Computed values

r2SCAN+rVV10 gives the reaction Ru(chd)(CO)3 → Ru(chd)(CO)2* + CO (Ru(chd)(CO)3 = tricarbonyl(1,3-cyclohexadiene)ruthenium) at a full inhibitor layer of butylphosphonic acid (bound by BuPO3H2 + OH* → PC4H10O3* + H2O; 3.4 per nm²) on amorphous SiO2 with 4.1 OH per 100 Å² of surface (1.45 nm² cell) (remark: not checked against measurements; from a constrained structure, not a true saddle; one patch of a glass that a learned potential made; the slab has a lower form) a transition-state level, with the zero of energy at the separated reactants of 3.37 eV, an activation energy E_a referenced to the adsorbed state of 4.13 eV and a change in transition-state energy due to the inhibitor (inhibited − uninhibited, most favorable site on each) of 2.50 eV.
HSE06 gives Cl on O's site next to a vacancy of Al in α-Al2O3 [R-3c] (charge +1, spin 1/2, about C1 symmetry, nucleus: Cl with 1 O at 1.67 Å and 2 Al at 2.55 to 2.57 Å, part of the defect, 2.26 Å from the atom with the most spin) (remark: the ground state is unsure; the isotropic part lacks core polarization; in a test radical the isotropic part was over 25% off the all-electron value) a chlorine-35 hyperfine interaction principal value closest to zero of 47.5 MHz, a principal component of A(³⁵Cl) with the second-largest magnitude of 51.1 MHz and a ³⁵Cl HFC tensor principal component (largest in magnitude) of 166 MHz.
LDA gives Ca-substituted perovskite BaTiO3 (4 Ca on Ba sites per 8 formula units) (one quasi-random cell, stress-free, space group Pmm2, pseudocubic axes a ≤ b ≤ c) (remark: the same calculation in PBEsol on the r2SCAN+rVV10 structure missed its lab check) an ε_∞ along a of 6.20, a relative permittivity at optical frequencies for E ∥ b of 6.20 and a clamped-ion dielectric constant in the c direction of 5.54.
rev-vdW-DF2 gives the conversion of adsorbed RuCl4 and adsorbed boron into adsorbed RuCl3 and adsorbed BCl on Ru(0001) (remark: this method puts whole depositions too far uphill) a reaction energy at infinite separation of the adsorbed species of 0.29 eV.
r2SCAN-D4//PBE0-D3(BJ) predicts that the gas-phase reaction Mo(EtCp)(CO)2(NO) + H2 → MoH(CO)2(NO) + EtCpH (remark: not checked against measurements) has a ΔH(298 K) of reaction of 309.2 kJ mol⁻¹.
r2SCAN gives polar Pca2₁ Hf0.5Zr0.5O2 containing Cr on 12.5% of cation sites together with compensating O-site vacancies on 3.12% of O sites (stress-free, one quasi-random Hf14Zr14Cr4O62 cell, single domain, axis 1 the long one and 3 along the polarization as counted from fluorite) (remark: not checked against measurements) a piezo coefficient d33 of -4.8 pm/V, a piezo coefficient d31 of -4.2 pm/V, a piezo coefficient d32 of -1.2 pm/V, a piezo coefficient d15 of -4.2 pm/V, a piezo coefficient d24 of 5.1 pm/V and a thin-film piezoelectric coefficient d33,f along c, substrate-clamped of -5.97 pm/V.
one-shot HSE06 on r2SCAN+rVV10 orbitals and geometries predicts that an M-phase (P21/c) HfO2 (010) film with 6 layers of metal ions and vacuum on both sides (at -3% biaxial strain, bare) (remark: not checked against measurements; the k-mesh can miss a band edge) has an ionisation potential averaged over the two faces of 9.28 eV, an E_ea averaged over the two sides of 3.70 eV and a calculated band gap E_g (counting any surface states) of 5.58 eV.
PBEsol + harmonic transition-state theory on rescaled r2SCAN geometries and vibrations predicts that migration of the F interstitial in titanium trialuminide [#139] (in the fastest direction, within the (001) plane, under 1 bar each of HF and H2, as if the solution stayed dilute and no compound formed) (remark: not checked against measurements) has a log10 permeability in atoms/(m·s) at 100 °C of -4.6, a log10 permeability in atoms/(m·s) at 400 °C of 5.4 and a log10 permeability in atoms/(m·s) at 800 °C of 10.1.